Computed values

crystal, space group, system, theory, remark, result
L12 ScAl3, -, "(1 1 1) face, thickness t = 14.1 Å", DFT-LDA, -, density of states within about 0.2 eV of the Fermi energy 0.421 states/eV per atom
zirconium platinum silicide ZrPtSi2, Pmn21, "(1 0 0) face, thickness t = 4.1 Å", DFT-LDA, -, density of states within about 0.2 eV of the Fermi energy 0.478 states/eV per atom
titanium vanadium oxide TiVO4, I-4m2, -, DFT-LDA, -, density of states within about 0.2 eV of the Fermi energy 0.537 states/eV per atom; spin polarization around the Fermi energy 91.31 %; maximum local spin moment 1.025 Bohr magnetons
MoFeP, Pnma, "(010) surface, 5.5 Å film", DFT (PBEsol), doubtful, density of states within about 0.2 eV of the Fermi energy 1.247 states/eV per atom